Calculated properties

[r²SCAN+rVV10] Sr4OCl6 (P63mc), (21-30) surface, ending in Cl over Cl (out of SrOCl), Cl, half a plane of Sr, Sr, 2 Cl, half a plane of Sr, SrO (out of SrOCl) and Cl: calculated gap at face = 5.15 eV
[r²SCAN with HSE06 band edges] tetragonal Al4C2SeS (I-4), point defect Ho(Al): emission width at 300 K (electron capture at charge +1) = 0.40 eV
[r²SCAN+rVV10] monoclinic Ba2VSe4 (P2_1/m), (001) surface, Ba-terminated, with Se beneath: moment within spheres of topmost atoms (V) = 0.80 μB
[r²SCAN with HSE06 band edges] monoclinic NaY(PO4)F (C2/m), point defect Zr(Y): zero phonon line (hole capture at charge 0) = 5.39 eV, relaxation energy (hole capture at charge 0) = 1.16 eV, mean phonon energy (hole capture at charge 0) = 86 meV, lower bound on the Huang Rhys factor (hole capture at charge 0) = 13.4, classical barrier to nonradiative capture (hole capture at charge 0) = 3.86 eV, emission peak if radiative (hole capture at charge 0) = 4.23 eV
[r2SCAN meta-GGA] double perovskite strontium copper tellurate, (100) surface, terminated by 2 O, with Sr2CuTeO2 beneath: moment within spheres of topmost atoms (Cu) = 0.47 μB
[DD-RSH-CAM] triclinic AlVO4 (aluminium orthovanadate) (P-1), point defect Mo(V), 2i site at (0.48, 0.2, 0.38) (remark: further charges may be stable): transition level above valence band (+1/0) = 4.46 eV, transition level below conduction band (+1/0) = 2.15 eV
[r2SCAN meta-GGA] cubic YPt2 (Fd-3m), (110) surface, Pt-terminated, with YPt beneath and, on the other side, YPt-terminated, with Pt beneath: mean surface energy = 1.60 J/m², mean tensile surface stress averaged over directions = 0.2 N/m
[r²SCAN with HSE06 band edges] β-AgVO3 (Cm), Ag vacancy, site 2a at 0.3 0 0.91, in equilibrium with the phases into which the crystal would decompose (remark: further charges may be stable): formation energy with Fermi level in mid gap = 0.65 eV